First-principles data

- NaLiAg2Ge2 (Imm2): r²SCAN enthalpy of formation -0.13 eV per atom